Simulation summary

We ran RPBE on a (001)-oriented tetragonal lanthanum antimonide La2Sb surface (I4/mmm) and found that its adsorption energy of intact NH3 (RPBE) is -0.49 eV.